Simulation summary

α-quartz SiO2(0001) with 9.7 geminal silanols per nm², band of the O-H stretch of hydrogen-bonded OH bonded to Si (the higher in wavenumber of 2 such; one mode per cell) at the reacting site before the step O-H* + SiMe3(NMe2) → O-SiMe3* + HNMe2, 1.4 nm² cell
functional: r²SCAN+rVV10
remark: such values missed their lab check in r2SCAN+rVV10; rough for a hydrogen-bonded group
anharmonic frequency (Morse estimate): 3350 1/cm